Computed values

PET-MAD-S 1.6 (machine-learned potential) predicts that ordered Ga0.5Al2.5N2P (P3m1) has a second-order elastic constant C44 of 72.22 GPa, a ν_VRH of 0.283, an empirically estimated Vickers hardness of 11.27 GPa, a longitudinal sound velocity vl (polycrystalline) of 8.559 km/s, a transverse sound velocity vt of the polycrystalline aggregate of 4.705 km/s and a Debye temperature ΘD from the average sound velocity of 660.0 K.

PET-MAD-S 1.6 (machine-learned potential) gives Ca2AuN (R3m) a second-order elastic constant C44 of 30.10 GPa, a ν_VRH of 0.281, a longitudinal sound velocity vl (polycrystalline) of 4.157 km/s, a transverse sound velocity vt of the polycrystalline aggregate of 2.294 km/s and a Debye temperature ΘD from the average sound velocity of 279.9 K.